Simulation summary

[GGA-PBE] LiAsF6 in R-3, rhombohedral, same cell size and shape as LiPF6: mean electron effective mass = 1.25 m_e
[revTPSS] Pb2TiRuO6 in Pmm2, orthorhombic, same cell size and shape as Ba2TiRuO6: density of states within about 0.2 eV of the Fermi level = 0.304 states/eV per atom